Computed values

Cr2Al4SiB2 (Cmmm), double counting: fixed, kelvin: 600, wavelength: 633 / r2SCAN+DMFT at 600 K with a fixed double counting / paramagnetic gap from the DMFT optics calculation: 0.0 eV / reflectivity at 633 nm (DMFT): 73 % / optical absorption coefficient α at λ = 633 nm (DMFT): 103.6 per μm / ratio of DMFT to DFT optical spectral weight up to 0.5 eV: 99 % / solar absorptivity of the planar metal surface from dynamical mean-field theory: 25 % / T_vis of a 10 nm metal film from DMFT: 12 %
trigonal SbSe2 (P-3m1, No. 164) / r2SCAN+rVV10, from the Fermi surface / average plasma frequency: 3.77 eV
Mo2Os2N (P63/mmc) / Meep, on r2SCAN / wire grid polarizer contrast ratio at 365 nm: 46.6 dB / WGP transmittance at 365 nm: 60 %
orthorhombic Sn5Au3Pt2Hf2Sc3 (Imm2, No. 44), temperature: 300, bands: hse06, carriers: holes, doping: 19 / AMSET without the carriers' screening of phonons (r2SCAN's bands fitted to HSE06's, with spin-orbit coupling) / μp at 300 K from AMSET: 217 cm²/Vs / hole mobility μh at 300 K along the second-highest-mobility axis (AMSET): 182 cm²/Vs / Fröhlich scattering fraction for holes in the impurity-free crystal at 300 K: 93 % / hole POP scattering rate at 300 K (undoped crystal): 12.9 per ps / μh (p = 10¹⁹ cm⁻³, 300 K, AMSET): 117 cm²/Vs / AMSET electrical conductivity at 300 K for a hole concentration of 10¹⁹ cm⁻³: 188 S/cm
monoclinic Mn7Sb2S10 (C2/m, No. 12) / r2SCAN+rVV10 / maximum atomic magnetic moment μ_max: 4.29 μ_B / magnetisation μ0M: 0.00 T / E(lowest non-FM order) − E(FM): -87 meV per magnetic atom
tetragonal PtPdK2Cs2C4 (P41212, No. 92) / HSE06 / calculated min. direct gap: 2.14 eV
tetragonal SnAg2Cu2 (P4/m, No. 83) / r2SCAN+rVV10 / bulk modulus B: 116 GPa
rhombohedral Ru3MoSi4 (R3, No. 146), spin-orbit: if heavy / phonons alone in r2SCAN, at 300 K / resistivity due to electron-phonon scattering at 300 K: 109.55 μΩ·cm / electron mean free path at 300 K: 1.9 nm
orthorhombic lanthanum gadolinium oxide (Pnma, No. 62) / r2SCAN (remark: the magnetic order is undecided) / maximum atomic magnetic moment μ_max: 6.84 μ_B / magnetisation μ0M: 0.00 T / E(lowest non-FM order) − E(FM): -1 meV per magnetic atom
tetragonal Sn2Ti5H8 (P4/mmm, No. 123) / isotropic Eliashberg theory in PBEsol / superconducting transition temperature from isotropic Eliashberg theory: 0.8 K
tetragonal Be2CuBS4 (I-4, No. 82) / HSE06 / calculated min. direct gap: 3.05 eV / ρ_calc: 3.21 g/cm^3
trigonal AlMg2BiTe2 (P3m1, No. 156) / r2SCAN+rVV10 (remark: with spin-orbit coupling) / decomposition energy (negative if stable): 52 meV per atom